DFT results

CuAg [C2/m, No. 12], (001) surface plane, 4.3-Å-thick slab by DFT (PBEsol) (remark: doubtful) → E_vac − EF 4.65 eV
WSiGe [Pmmn], (010) surface, 4.0 Å film by DFT (PBEsol) → E_vac − EF 4.56 eV
Mo₂Ti₂CN [I4̄m2, No. 119], (100) surface plane, 4.2-Å-thick slab by r²SCAN+rVV10 → E_vac − EF 3.98 eV
PdTa₂S₆ [C2/m, No. 12], sheet, 2-layer-thick film by DFT (PBE) → E_vac − EF 5.45 eV
B2 MgAu, (110) surface plane, 18.4-Å-thick slab by optB86b-vdW → E_vac − EF 4.21 eV
PbSiAs₂ [R3m, No. 160], sheet, 3-layer-thick film by optB86b-vdW (remark: doubtful) → E_vac − EF 3.75 eV
rock-salt ScN [Fm-3m], (001) surface, 13.6 Å film by DFT (PBEsol) → E_vac − EF 3.61 eV
BiNa₃ [Fm3̄m, No. 225], (110) surface plane, 10.8-Å-thick slab by DFT-LDA → E_vac − EF 2.94 eV
alpha-Zr [P63/mmc], (0001) surface, 15.4 Å film by optB88-vdW → E_vac − EF 3.79 eV; vs experiment: Zr (P63/mmc): work function 4.13 eV (thermionic emission)
PdPtSi₂ [Pmc2₁, No. 26], (010) surface plane, 18.3-Å-thick slab by DFT (PBE) → E_vac − EF 4.77 eV
Ti₂SiGe [C2/m, No. 12], (100) surface plane, 8.7-Å-thick slab by DFT (PBE) → E_vac − EF 3.71 eV
MoZrHf₂C₄ [C2/m, No. 12], (010) surface plane, 6.5-Å-thick slab by DFT (PBEsol) → E_vac − EF 3.41 eV